First-principles data

HLE17 run on W3Se2Te4 [P-6m2], -1.6% uniaxial strain along [0001] (remark: doubtful: the gap is so narrow that the bands may be crossed or inverted) finished: computed band gap Eg = 0.13 eV
HSE12s run on Zr4N [Cmmm] finished: computed band gap Eg = 0.00 eV
DD-r²SCANH run on ordered AlP₀.₂₅As₀.₇₅ [R3m], +1% biaxial strain in the (0001) plane finished: computed band gap Eg = 2.25 eV
HSE06+D3(BJ) run on LuBrI2 [P21/m], -1.5% biaxial strain in the (010) plane finished: computed band gap Eg = 3.25 eV